Calculated properties

We ran optB88-vdW+U on ZnMn2SnO6 in R3 and found that its max. atomic spin moment ms is 4.446 μ_B.